cubic K3ScCl6 (Fm-3m) / DFT-PBEsol (remark: doubtful) / hole mass (harmonic mean over directions): 2.092 m_e
θ-Al2O3 (C2/m), +2% biaxial strain in the (001) plane / WC / hole mass (harmonic mean over directions): 5.020 m_e
Na2PtO2 (Immm), +2.4% biaxial strain in the (001) plane, other dimensions held / DFT-PBE (remark: doubtful) / hole mass (harmonic mean over directions): 2.382 m_e
ScYAl2O6 (P-3m1) / DFT-PBE / hole mass (harmonic mean over directions): 1.200 m_e
hexagonal ordered Sn0.5Si0.5O2 (P6_3mc), lattice fixed to that of SiGeO4 / DFT-PBEsol (remark: doubtful) / hole mass (harmonic mean over directions): 3.168 m_e
monoclinic Ag3AsS3 (C2/c), -1% axial strain in the [001] direction / DFT-r2SCAN / hole mass (harmonic mean over directions): 1.351 m_e / energy relative to the unstrained cell: 0.218 meV/atom / uniaxial stress, positive in tension: -0.269 GPa
cubic CsBr (Fm-3m), lattice fixed to that of CsCl / DFT-r2SCAN (remark: doubtful) / hole mass (harmonic mean over directions): 1.525 m_e
rhombohedral double perovskite Ba2BiTaO6, (0001) in-plane biaxial strain of -1.6% / DFT-r2SCAN / hole mass (harmonic mean over directions): 0.393 m_e / energy relative to the unstrained cell: 5.892 meV/atom / mean in-plane stress, positive in tension: -3.712 GPa